Simulation summary

* BaAg2AlSe4(001) (I222), t_film = 12.0 Å: PBEsol work function 5.6 eV
* Ti2Mo3Si4(010) (P21/c), t_film = 13.2 Å: PBEsol work function 4.1 eV
* YScSn (P4/nmm), (100) surface, 10.9 Å film: BEEF-vdW work function 3.6 eV
* ZrNi2Si, (10-10)-oriented film, about 10 Å thick, orientation given in the ordered crystal's axes, with ruthenium in place of the outermost nickel: N12 work function 3.6 eV
* ordered Zr0.5Ti0.5N(010) (C2/m), t_film = 4.7 Å: r2SCAN work function 3.0 eV
* MgY3Ir3Zn2(010) (Amm2), t_film = 12.2 Å: r2SCAN+SOC work function 3.0 eV
* Co5Pt4Ni4(101) (I4/m), t_film = 10.2 Å: PBEsol work function 4.7 eV
* Zn2Cr3O8 (C2/m), (100) surface, 9.5 Å film: PBEsol work function 5.3 eV